Computed values

Compound; Symmetry; Method; Result
MoGaB; Cmcm; PBEsol; "ω_log 26.4 meV; λep⟨(ħω)²⟩ 342 meV²"
YInS2; R-3m; r²SCAN; calculated band gap 1.28 eV
ZrCl2F; Cmcm; r2SCAN+D4; mean atomic volume 24.0 Å³/atom
SrP2; P2_1/c; r2SCAN, averaged at 300 K; average hole effective mass 0.89 m_e